Calculated properties

## gaseous GaEt, name: ethylgallium
B2GP-PLYP-D3(BJ)//ωB97X-D3(BJ) results
remark: not checked against measurements
ionization energy (adiabatic): 7.33 eV

## clean Mo(110) surface, surface Mo atom (bonded to 10 Mo, and to Si of the adsorbate; 0.1 Å above the adsorbate-free surface's top heavy atom) beside reacted SiHCl3 (split into SiH (on Mo) and 3 × Cl (on Mo)), coverage 0.89 per nm²
PBEsol ΔSCF on r²SCAN+rVV10 geometries results
remark: its lab check passed, but had no case like this; other products may be lower
Mo 3d5/2 XPS peak position on a Fermi-referenced binding-energy scale calibrated with one measured line: 227.74 eV
Mo 3d5/2 CLS relative to the substrate component: -0.16 eV

## a-Si3N4 with 4.3 NH2/nm² and 4.3 NH/nm², reaction NH2* + toluidine → C7H8N* + NH3 (toluidine = p-toluidine), 1.16 nm² cell, gas at 10 Pa
transition-state theory on ωB97M-V//r²SCAN+rVV10 results
remark: r2SCAN+rVV10 missed its lab check on sticking probabilities; crowded by its periodic images; its edge-sharing tetrahedra may be unusually reactive; one patch of a glass that a learned potential made; the slab has a lower form; with estimated vibrations
lg(r_net / s⁻¹) per site, competing pathways excluded, T = 150 °C: -14.8
lg(r_net / s⁻¹) per site, competing pathways excluded, T = 250 °C: -12.3
lg(r_net / s⁻¹) per site, competing pathways excluded, T = 350 °C: -10.6
lg(r_net / s⁻¹) per site, competing pathways excluded, T = 450 °C: -9.4

## wurtzite GaN (P63mc, No. 186), Pb-for-Ga substitution, net spin 0 μB at charge +1 and 1 μB at charge 0
r2SCAN results
remark: such barriers missed their lab check, and real ones can be far lower
ΔEb for hole capture, q = 0 (classical, from potential energy curves along the configuration coordinate): 0.82 eV

## amorphous InGaZnO4 of low density (5.53 g/cm³), H atom (of a hydroxyl; nearest O at 0.965 and 2.54 Å; its O has In at 2.19 Å (which has 6 O), In at 2.20 Å (6 O)) at interstitial H (charge +1; as a hydroxyl; nearest metals In at 2.7 Å, In at 2.7 Å, Ga at 2.9 Å, In at 3.6 Å and Ga at 4.0 Å)
HSE06 on r²SCAN geometries results
remark: such values missed their lab check, which had only other elements; a learned potential made the glass
NQCC C_Q for ²H: 0.309 MHz
asymmetry parameter of the nuclear quadrupole interaction: 0.04

## the aqueous cleavage of the Sn-O bond of Sn(CH3)(OH)2-OSn(OH)2CH3 (a cluster model of a tin-oxo resist) by water (helped by NH3), 3 further explicit waters, etchant at 1 mol/L, hydrolysis
ωB97M-V/SMD//B3LYP-D4 results
remark: this method missed its lab check; includes the metal's uptake of water; the metal may hold too few waters; forms with a further bridge, which can be much lower, were left out
ΔG(separated reactants → reactant complex) at 25 °C: -17.2 kJ/mol
free energy of the product complex with respect to the isolated reactants at 25 °C: -10.1 kJ/mol

## Al(C2H5)2(CH3) on the Al-terminated (110) surface of Al3Ti
optB88-vdW//rev-vdW-DF2 results
remark: the same calculation in rev-vdW-DF2 missed its lab check on binding energies; some starts fell apart, so it may be short-lived
harmonic ΔG_ads at 200 °C, 10 Pa: 0.43 eV
harmonic ΔG_ads at 300 °C, 10 Pa: 0.72 eV
harmonic ΔG_ads at 400 °C, 10 Pa: 1.02 eV

## amorphous In-Ga-Zn-O (In:Ga:Zn = 1:1:2), Zn atom (bonded to 4 O; 3.88 Å from the defect) at an O vacancy holding two H (charge +2; as one H on metal and a hydroxyl; the missing O was bonded to 2 In and 2 Zn; nearest metals Zn at 1.8 Å, In at 2.1 Å, In at 2.4 Å, Zn at 3.0 Å and Ga at 3.4 Å)
r2SCAN results
remark: such values missed their lab check; a learned potential made the glass
electric quadrupole interaction constant C_Q(⁶⁷Zn): -5.0 MHz
asymmetry parameter of the nuclear quadrupole interaction: 0.36

## PH3 adsorbed on a free monolayer of WSe2, coverage 0.66 per nm², intact
r²SCAN+rVV10 results
surface deformation energy: 0.00 eV
ΔE_def of the adsorbate: 0.00 eV
ΔE_int of the deformed adsorbate and slab: -0.18 eV
ΔEc,nl on adsorption (nonlocal dispersion term): -0.12 eV
change in zero-point energy upon adsorption: 0.02 eV
harmonic wavenumber of the highest-frequency adsorbate mode: 2401 1/cm

## gaseous nacnac, name: the neutral radical of the N,N'-dimethyl-2,4-pentanediiminato ligand
ωB97M-V without VV10//ωB97X-D3(BJ) results
net dipole moment: 1.55 D

## [FeF4(H2O)2]⁻ anion in water, octahedral, sextet
B3LYP-D4/C-PCM with no outer waters results
highest harmonic frequency: 3832 1/cm

## zinc-blende BN, H interstitial, charge +1, no free-carrier scattering
HSE06 (partly with r²SCAN force constants) + T-matrix and Boltzmann transport results
remark: the same calculation in r2SCAN missed its lab check on dopants that give free carriers; the defect's scattering is probably a little low; from a small supercell, whose images affect the defect strongly; rough, as an atom is too loosely held to be harmonic
critical defect concentration for a 10% drop in κL at 300 K: 7.1e+18 per cm³
critical defect concentration for a 50% drop in κL at 300 K: 1.2e+20 per cm³

## NbAs (I41md, No. 109), self-supporting film (orientation (001), thickness 0.59 nm), 4 atomic layers, unlike faces with the top one Nb-terminated, with 8.3 Cl atoms/nm² adsorbed in an ordered layer on the top face
PBEsol on rescaled r²SCAN geometries results
remark: this method missed its lab check on elements' work functions
average work function of the top and bottom surfaces: 5.16 eV

## Ge-I, Ti interstitial, net spin 2 μB at charge +2 and 3 μB at charge +1
r2SCAN results
remark: one charge would lose its carrier to a band; from an extrapolated curve; such barriers missed their lab check, and real ones can be far lower
classical e⁻ capture barrier (CCD curve crossing, q_initial = +2): 0.99 eV

## Si-C bond breaking by acid hydrolysis (H3O⁺, aqueous) in the SiF3-CH3 cluster model of a low-dielectric-constant organosilicate, 6 further explicit waters, etchant at 1 mol/L, associative path
ωB97M-V/SMD//B3LYP-D4 results
remark: this method missed its lab check; the change with temperature is unreliable; probably too high, as the hydronium must stay beside the bond
ΔG‡(80 °C, largest rise from reactants or any earlier minimum): 168.0 kJ/mol
per-bond log10 TST rate (rate in s⁻¹) for 1 M etchant at T = 80 °C: -12.0
ΔG‡(160 °C, largest rise from reactants or any earlier minimum): 184.3 kJ/mol
per-bond log10 TST rate (rate in s⁻¹) for 1 M etchant at T = 160 °C: -9.3

## substrate-free ZrO2 film 6 cation layers thick, cut parallel to the (101) plane of the tetragonal P42/nmc crystal, indexed on a 3.6 × 3.6 × 5.2 Å cell, bare, doped with 1 Al for Zr and 1 interstitial H per 45 Å² cell, dopants in the middle layers
one-shot HSE06 on r²SCAN+rVV10 orbitals and geometries results
remark: not checked against measurements; the doped film is only metastable
ΔE_sol(Al) (corundum + H2O in, monoclinic ZrO2 out): 1.372 eV per Al

## monoclinic As2Se3 (P21/c), Mo on As's site, on the 4e site with 3 Se neighbours at a mean 2.43 Å
HSE06 results
remark: a lower state may be missing; a charge may not be stable
q_max (stable charge states): 2 e

## α-cristobalite SiO2(101) slab with single (Q3) silanols at a coverage of 4.9 nm⁻², Al atom (bonded to 3 C, and to O of the surface) of intact adsorbed Al(iBu)3, coverage 0.61 per nm²
HSE06 ΔSCF on r²SCAN+rVV10 geometries results
remark: its lab check passed, but had no case like this; its calibration, in a metal, may not carry over
Al 2p3/2 core ionization energy (relative to the vacuum level of the surface with no adsorbate, calibrated using one experimental peak): 77.59 eV

## clean Ru(0001) surface, reaction CCTBA → Co2(CO)5(C6H10)* + CO* (CCTBA = dicobalt hexacarbonyl tert-butylacetylene), 1.01 nm² cell
r²SCAN+rVV10 results
dTS(Co–C) of the bond cleaved in the reaction: 2.38 angstrom
lower limit of the transition-state imaginary frequency: 152 1/cm

## bare Co(0001), inhibitor layer of ethanol (bound by EtOH → C2H5O* + ½ H2), 1.47 nm² cell
r²SCAN+rVV10 results
remark: this method missed its lab check on layers' densities and losses
coverage-dependent reaction energy per added molecule (0 to 0.7 molecules per nm²): -1.08 eV
coverage-dependent reaction energy per added molecule (0.7 to 1.4 molecules per nm²): -1.17 eV
coverage-dependent reaction energy per added molecule (1.4 to 2 molecules per nm²): -0.92 eV
coverage-dependent reaction energy per added molecule (2 to 2.7 molecules per nm²): -1.01 eV
coverage-dependent reaction energy per added molecule (2.7 to 3.4 molecules per nm²): -0.75 eV
coverage-dependent reaction energy per added molecule (3.4 to 4.1 molecules per nm²): -1.24 eV

## gaseous [ZnCl(NMe2)]2
PBE0-D3(BJ) results
permanent electric dipole moment: 0.16 D
HOMO eigenvalue: -7.13 eV
theoretical ε_LUMO − ε_HOMO: 6.13 eV
zero-point vibrational energy (ZPVE): 440.7 kJ/mol
S° at T = 298 K: 520 J/(mol K)
harmonic wavenumber of the most intense infrared absorption: 2999 1/cm

## clean W(110) surface, tricarbonyl(cycloheptatriene)molybdenum adsorbed on a full inhibitor layer of trimethoxy(propyl)silane (bound by Si(nPr)(OMe)3 → SiC5H13O2* + CH2O* + ½ H2; 2.0 per nm²), 1.48 nm² cell, gas at 10 Pa
transition-state theory on optB88-vdW//r²SCAN+rVV10 results
remark: not checked against measurements; with estimated vibrations
log10(equilibrium coverage) of the molecularly adsorbed species at 250 °C, as a fraction of sites and with reactions neglected: -4.5

## monoclinic HfO2, B-for-Hf substitution, charge 0, spin 1/2, about C1 symmetry, nucleus: O with 3 Hf at 2.05 to 2.10 Å, 2.83 Å from the atom with the most spin
HSE06 results
smallest-magnitude principal value of the ¹⁷O hyperfine tensor: -1.65 MHz
oxygen-17 hyperfine interaction tensor eigenvalue with the middle absolute value: -1.83 MHz
oxygen-17 hyperfine interaction tensor eigenvalue farthest from zero: -8.76 MHz
core-polarization contribution to the ¹⁷O isotropic hyperfine coupling constant: 1.62 MHz

## C54-TiSi2, Ge-for-Si substitution
PBEsol results
remark: not checked against measurements
V_rel: 2.5 Å^3
biaxial strain coefficient of the formation energy, (001) plane, tensile strain positive: -42 meV/%
strain coefficient of the formation energy for uniaxial stress along [100], tension positive: -20 meV/%